Calculated properties

crystal, space group, case, functional, result
Li2Se4SnSr, I-42m, "neutral strontium-on-lithium antisite, 32-atom cell, chemical potentials of the pure elements", r²SCAN, formation energy 0.03 eV
F4K2O2Ru, C2/m, "chlorine-for-oxygen substitution, 1 in every 8 substituted", LDA, net spin moment of the cell 2.993 μB; largest spin moment on one atom 1.713 μB
SrO2, C2/c, "(010) surface, 3.8 Å film", r²SCAN, ionization energy 4.73 eV
CuHfPdPt(100) surface, I-4m2, 5.9 Å thick film, r²SCAN+SOC, surface energy 2.23 J/m2